Computed values

## BaCr2(P2O7)2 in P-1, temperature: 600, mass of: Ba, mass: 24.0
Boltzmann equation in r2SCAN+U, with Ba's mass set to 24 results
mean phonon Γ/ω at 600 K (r2SCAN+U BTE, atomic mass of one species altered): 2.54 %
fraction of κL due to wave-like tunneling at 600 K from the r2SCAN+U Boltzmann transport equation with one element's atomic mass altered: 14.08 %
relative contribution of four-phonon processes to the scattering of heat-carrying modes at 600 K, from the r²SCAN+U Boltzmann transport equation with the atomic mass of one element modified: 11.9 %
mean free path above which phonons carry half of the heat at 600 K (Boltzmann transport equation, r²SCAN+U, altered mass for one element): 25.1 nm